DFT results

With r2SCAN, we obtain for La4Ag3Sn [I4/mmm] an interband ε2 (0.5 eV) of 65, an interband ε2 (0.75 eV) of 43, an interband ε2 (1 eV) of 27, an interband ε2 (1.25 eV) of 27, an interband ε2 (1.5 eV) of 23 and an interband ε2 (2 eV) of 14. Calculations on SrTmIO6 [P-31c] with r2SCAN yield an electron effective mass of 0.71 electron masses.